First-principles data

Calculations on near-interfacial O_i defect in an a-SiO₂/a-InGaZnO₄ stack (0.4 Å into the amorphous InGaZnO4 from interface 2, bonded to 1 O + 1 Si at charge +1, bonded to 1 Si + 1 Zn at charge -2) with HSE06 (remark: one site in one model; the defect moves or rebonds away from this site; not converged with the cell's size; this method missed its lab check) yield an effective correlation energy U (charge -1) of -0.68 eV.
With HISS, we obtain for the N_O defect in amorphous InGaZnO₄ with a low mass density of 5.53 g cm⁻³ (at an O site originally bonded to Zn at 1.82 Å, Ga at 1.90 Å, In at 2.21 Å, In at 2.49 Å) (remark: a learned potential made the glass; not checked against measurements, and a related check on crystals missed; a single hole may be bound too weakly; one site in one model) an effective correlation energy U of 1.23 eV.
With HSE06 (relaxed in HSE06), we obtain for a hole-induced peroxide defect (self-trapped holes, net charge +2) in amorphous In-Ga-Zn oxide of atomic ratio In:Ga:Zn = 4:1:1 (on atoms within a few Å of an O site at the top of the valence band, originally bonded to Zn at 1.98 Å, In at 2.05 Å, In at 2.13 Å) (remark: a learned potential made the glass; not checked against measurements, and a related check on crystals missed; one site in one model) an effective correlation energy U of -0.91 eV.
With HSE06, we obtain for O vacancy near the amorphous HfO₂/amorphous InGa₃Zn₂O₈ interface (3.0 Å into the amorphous HfO2 from interface 2, at a site bonded to 3 Hf) (remark: one site in one model; not converged with the cell's size; a lower structure may be missing; this method missed its lab check) an effective correlation energy U (charge +1) of -0.34 eV.
Calculations on interstitial oxygen in amorphous indium gallium zinc oxide (In:Ga:Zn = 5:1:6) (at a site where it rests at charge 0 as a peroxide ion, with O bonded to Ga at 1.88 Å, Zn at 1.98 Å, and O bonded to Zn at 1.98 Å, Zn at 2.01 Å) with DD-PBE0 (remark: a learned potential made the glass; not checked against measurements, and a related check on crystals missed; a single hole may be bound too weakly; one site in one model; includes a lasting rearrangement of the glass) yield an effective correlation energy U of -0.94 eV.
Calculations on interstitial oxygen in amorphous indium gallium zinc oxide (In:Ga:Zn = 1:3:2) (at a site where it rests at charge 0 as a peroxide ion, with O bonded to Zn at 2.06 Å, In at 2.16 Å, Zn at 2.17 Å, and O bonded to Zn at 1.94 Å, Zn at 1.99 Å) with HSE06 (relaxed in HSE06) (remark: a learned potential made the glass; not checked against measurements, and a related check on crystals missed; one site in one model) yield an effective correlation energy U of -0.29 eV.
Calculations on an O dangling bond (backed by two Hf) near the interface of amorphous HfO2 on monolayer MoS2 (1.2 Å into the amorphous HfO2 from interface 1) with HISS (remark: one site in one model; the same calculation in HSE06 missed its lab check) yield an effective correlation energy U (charge 0) of -0.41 eV.
With TASK, we obtain for interstitial H near the interface of SiO2 on Si(001) (model 2) (0.1 Å into the Si from interface 2, bonded to 2 Si at charge +1, bonded to 1 Si at charge -1) (remark: one site in one model; includes a wider rearrangement of the stack; the same calculation in HSE06 missed its lab check) an effective correlation energy U (charge 0) of 0.37 eV.